First-principles data

Crystal & Space group & Functional & Result \\
\hline
HfGe2SiO8 & C2/m & vdW-DF2 & CBM effective mass 0.35 m_e \\
WGeSi & I4mm & SevenNet-l3i5 (machine-learned potential) & polycrystalline shear modulus in the Voigt-Reuss-Hill approximation 94.17 GPa; aggregate Young's modulus Y (VRH) 246.7 GPa; single-crystal elastic constant C11 300.9 GPa; single-crystal elastic constant C12 235.1 GPa; single-crystal elastic constant C13 94.50 GPa; single-crystal elastic constant C33 494.8 GPa \\